DFT results

## scandium orthoaluminate in P6_3cm, hexagonal
r²SCAN results
elastic shear modulus: 112 GPa
Young's modulus of elasticity: 284 GPa
lab value: ScAlO3 (perovskite, Pnma): shear modulus = 140 GPa (isotropic aggregate value)

## Ba4Ce4O13 in Pm, monoclinic
r²SCAN results
V/N: 16.7 A^3/atom

## Al2FeOsTa2 in P2_1/m, monoclinic
r2SCAN, from the Fermi surface results
mean free-carrier plasma frequency ω_pl: 3.07 eV

## Sc5Tl2B8 in R-3m
r2SCAN+rVV10 results
net spin moment: 0.00 Bohr magnetons per atom

## Pt4Zn3Al in P4/mmm, (104) surface, slab: large
the study of adsorption in BEEF-vdW (on RPBE's structures) results
BEEF-vdW error estimate for E_ads(C): 0.35 eV
BEEF-vdW error estimate for E_ads(O): 0.35 eV
BEEF-vdW ensemble uncertainty in the adsorption energy difference between C and O: 0.53 eV

## BeCu8Lu7Pt16 in I4/mmm, tetragonal
r²SCAN results
net spin moment: 0.00 Bohr magnetons per atom

## HfO4Sn in P2_1/c, monoclinic
r²SCAN results
calculated smallest direct band-gap energy E_g,dir: 2.40 eV

## Au2Bi3La5Sb2 in R3m, rhombohedral, (01-111) slab
r²SCAN results
remark: on the LaAu side of (0 1 −1 11), next to Au, La and Sb
r2SCAN activation energy for dissociation of adsorbed H2: 0.66 eV
r2SCAN activation energy for H2 dissociation from the gas phase: 0.53 eV
dissociative chemisorption energy of H2 with fragments on neighbouring sites at the r²SCAN level: 0.37 eV
E_TS for H2 dissociation in r2SCAN: 0.53 eV

## MoNRe in P6_3mc, hexagonal, dilute Cu dopant
r²SCAN results
dissolution energy of copper: 1.75 eV
Cu solution enthalpy at saturation: 1.75 eV
Cu impurity relaxation volume Ω_rel: -1.1 Å3
solution enthalpy difference (at saturation minus from the element): 0.00 eV

## NbRh3 in Pm-3m, cubic, (111) slab
r²SCAN results
vacuum work function: 4.95 eV

## Hf7V9Si8 in P4mm
r²SCAN results
ΔE_f: -0.73 eV atom⁻¹

## Be2Co3NiSi2 in Pn-3m, cubic
r²SCAN results
remark: the magnetic order is undecided
net spin moment: 0.16 Bohr magnetons per atom